Computed values

With r2SCAN+rVV10, we obtain for K3Ca2SnCl9 in P-3m1, no. 164 a mean Bader basin volume V_Bader of K of 25.2 Å³, a mean Bader basin volume V_Bader of Ca of 12.4 Å³, a mean Bader basin volume V_Bader of Sn of 21.4 Å³ and a mean Bader basin volume V_Bader of Cl of 36.5 Å³.
With DFT (r2SCAN), we obtain for Zr5Bi in P-62m, no. 189 a mean Bader basin volume V_Bader of Zr of 22.0 Å³ and a mean Bader basin volume V_Bader of Bi of 30.6 Å³.
Calculations on Ba2Cu3Zn in Fmmm, no. 69 with DFT (r2SCAN) yield a mean Bader basin volume V_Bader of Ba of 28.7 Å³, a mean Bader basin volume V_Bader of Cu of 23.8 Å³ and a mean Bader basin volume V_Bader of Zn of 24.2 Å³.
Calculations on Sc2SbP in P63/mmc, no. 194 with DFT (r2SCAN) yield a mean Bader basin volume V_Bader of Sc of 11.4 Å³, a mean Bader basin volume V_Bader of Sb of 35.9 Å³ and a mean Bader basin volume V_Bader of P of 29.4 Å³.
Calculations on Ni7Pt4Ge in Cm, no. 8 with DFT (r2SCAN) yield a mean Bader basin volume V_Bader of Ni of 10.4 Å³, a mean Bader basin volume V_Bader of Pt of 16.5 Å³ and a mean Bader basin volume V_Bader of Ge of 12.3 Å³.
With DFT (r2SCAN), we obtain for hexagonal perovskite Ba5Ta4O15 a mean Bader basin volume V_Bader of Ba of 21.7 Å³, a mean Bader basin volume V_Bader of Ta of 9.3 Å³ and a mean Bader basin volume V_Bader of O of 13.3 Å³.
With DFT (r2SCAN), we obtain for MgAu5Te in P4/mmm a mean Bader basin volume V_Bader of Mg of 5.5 Å³, a mean Bader basin volume V_Bader of Au of 21.5 Å³ and a mean Bader basin volume V_Bader of Te of 27.0 Å³.
With r2SCAN+rVV10, we obtain for TlAg2AuBr6 in P1, no. 1 a mean Bader basin volume V_Bader of Tl of 33.0 Å³, a mean Bader basin volume V_Bader of Ag of 23.0 Å³, a mean Bader basin volume V_Bader of Au of 21.1 Å³ and a mean Bader basin volume V_Bader of Br of 33.3 Å³.
With r2SCAN+rVV10, we obtain for C20H14F2O3 in P-1, no. 2 a mean Bader basin volume V_Bader of C of 10.1 Å³, a mean Bader basin volume V_Bader of H of 6.3 Å³, a mean Bader basin volume V_Bader of O of 14.5 Å³ and a mean Bader basin volume V_Bader of F of 16.6 Å³.
With r2SCAN+rVV10, we obtain for Gd6IrCl11 in C2/m, no. 12 a mean Bader basin volume V_Bader of Gd of 17.5 Å³, a mean Bader basin volume V_Bader of Ir of 34.5 Å³ and a mean Bader basin volume V_Bader of Cl of 27.4 Å³.
Calculations on LiPbVCl6 in P312, no. 149 with r2SCAN+U yield a mean Bader basin volume V_Bader of Li of 3.6 Å³, a mean Bader basin volume V_Bader of Pb of 24.5 Å³, a mean Bader basin volume V_Bader of V of 9.4 Å³ and a mean Bader basin volume V_Bader of Cl of 30.4 Å³.
Calculations on K3CeY2S6 in C2/m, no. 12 with r2SCAN+rVV10 yield a mean Bader basin volume V_Bader of K of 20.8 Å³, a mean Bader basin volume V_Bader of Ce of 20.3 Å³, a mean Bader basin volume V_Bader of Y of 14.7 Å³ and a mean Bader basin volume V_Bader of S of 33.9 Å³.
Calculations on Hg2BrF2 in P-1 with r2SCAN+rVV10 yield a mean Bader basin volume V_Bader of Hg of 22.1 Å³, a mean Bader basin volume V_Bader of Br of 31.1 Å³ and a mean Bader basin volume V_Bader of F of 13.0 Å³.
Calculations on K3CrS3 in C2/m, no. 12 with r2SCAN+rVV10 yield a mean Bader basin volume V_Bader of K of 22.3 Å³, a mean Bader basin volume V_Bader of Cr of 12.1 Å³ and a mean Bader basin volume V_Bader of S of 37.9 Å³.
Calculations on Mg5Ag2 in Ibam, no. 72 with DFT (r2SCAN) yield a mean Bader basin volume V_Bader of Mg of 8.4 Å³ and a mean Bader basin volume V_Bader of Ag of 49.8 Å³.
Calculations on tetragonal PdO with DFT (r2SCAN) yield a mean Bader basin volume V_Bader of Pd of 15.3 Å³ and a mean Bader basin volume V_Bader of O of 9.7 Å³.
Calculations on C34H22S4 in C2/m, no. 12 with r2SCAN+rVV10 yield a mean Bader basin volume V_Bader of C of 11.1 Å³, a mean Bader basin volume V_Bader of H of 6.5 Å³ and a mean Bader basin volume V_Bader of S of 23.8 Å³.
Calculations on Ce2PdSi3 in P6/mmm with DFT (r2SCAN) yield a mean Bader basin volume V_Bader of Ce of 21.1 Å³, a mean Bader basin volume V_Bader of Pd of 22.9 Å³ and a mean Bader basin volume V_Bader of Si of 20.3 Å³.
Calculations on Y7RuS5 in Cmc21, no. 36 with DFT (r2SCAN) yield a mean Bader basin volume V_Bader of Y of 16.8 Å³, a mean Bader basin volume V_Bader of Ru of 40.4 Å³ and a mean Bader basin volume V_Bader of S of 27.0 Å³.
With DFT (r2SCAN), we obtain for Zr2Fe3Al in P63/mmc, no. 194 a mean Bader basin volume V_Bader of Zr of 14.9 Å³, a mean Bader basin volume V_Bader of Fe of 16.6 Å³ and a mean Bader basin volume V_Bader of Al of 12.0 Å³.
Calculations on Sr8As5I in I-4, no. 82 with r2SCAN+rVV10 yield a mean Bader basin volume V_Bader of Sr of 20.7 Å³, a mean Bader basin volume V_Bader of As of 44.1 Å³ and a mean Bader basin volume V_Bader of I of 45.3 Å³.
With r2SCAN+rVV10, we obtain for Bi3OTe3 in P63/m a mean Bader basin volume V_Bader of Bi of 27.4 Å³, a mean Bader basin volume V_Bader of O of 15.5 Å³ and a mean Bader basin volume V_Bader of Te of 41.9 Å³.
Calculations on C5H15B10IO2 in P-1, no. 2 with r2SCAN+rVV10 yield a mean Bader basin volume V_Bader of C of 8.6 Å³, a mean Bader basin volume V_Bader of H of 9.3 Å³, a mean Bader basin volume V_Bader of B of 6.0 Å³, a mean Bader basin volume V_Bader of O of 16.3 Å³ and a mean Bader basin volume V_Bader of I of 50.6 Å³.
Calculations on Ba2Sr4Ca in C2/m, no. 12 with DFT (r2SCAN) yield a mean Bader basin volume V_Bader of Ba of 56.6 Å³, a mean Bader basin volume V_Bader of Sr of 55.5 Å³ and a mean Bader basin volume V_Bader of Ca of 71.1 Å³.
Calculations on Pt2PdSb in P4/mmm, no. 123 with DFT (r2SCAN) yield a mean Bader basin volume V_Bader of Pt of 17.6 Å³, a mean Bader basin volume V_Bader of Pd of 14.9 Å³ and a mean Bader basin volume V_Bader of Sb of 15.9 Å³.
With DFT (r2SCAN), we obtain for TiV2Ir in F-43m, no. 216 a mean Bader basin volume V_Bader of Ti of 9.4 Å³, a mean Bader basin volume V_Bader of V of 11.4 Å³ and a mean Bader basin volume V_Bader of Ir of 24.3 Å³.
With DFT (r2SCAN), we obtain for K2W2O7 in P21/c a mean Bader basin volume V_Bader of K of 19.4 Å³, a mean Bader basin volume V_Bader of W of 9.0 Å³ and a mean Bader basin volume V_Bader of O of 14.8 Å³.
With DFT (r2SCAN), we obtain for Sc8CoAl3 in P63mc a mean Bader basin volume V_Bader of Sc of 13.7 Å³, a mean Bader basin volume V_Bader of Co of 32.4 Å³ and a mean Bader basin volume V_Bader of Al of 35.5 Å³.
With r2SCAN+rVV10, we obtain for C12H11Cl2N3Zn in P-1, no. 2 a mean Bader basin volume V_Bader of Zn of 12.2 Å³, a mean Bader basin volume V_Bader of C of 10.0 Å³, a mean Bader basin volume V_Bader of N of 14.4 Å³, a mean Bader basin volume V_Bader of H of 5.9 Å³ and a mean Bader basin volume V_Bader of Cl of 33.6 Å³.
With DFT (r2SCAN), we obtain for Er5Ru19P12 in P-62m, no. 189 a mean Bader basin volume V_Bader of Er of 14.3 Å³, a mean Bader basin volume V_Bader of Ru of 15.4 Å³ and a mean Bader basin volume V_Bader of P of 13.6 Å³.
With DFT (r2SCAN), we obtain for NaPtUS3 in Cmcm, no. 63 a mean Bader basin volume V_Bader of Na of 10.2 Å³, a mean Bader basin volume V_Bader of Pt of 23.0 Å³, a mean Bader basin volume V_Bader of U of 18.4 Å³ and a mean Bader basin volume V_Bader of S of 26.3 Å³.
Calculations on SrMn2(PO4)2 in P-1, no. 2 with r2SCAN+U yield a mean Bader basin volume V_Bader of Sr of 17.1 Å³, a mean Bader basin volume V_Bader of Mn of 11.0 Å³, a mean Bader basin volume V_Bader of P of 2.8 Å³ and a mean Bader basin volume V_Bader of O of 15.6 Å³.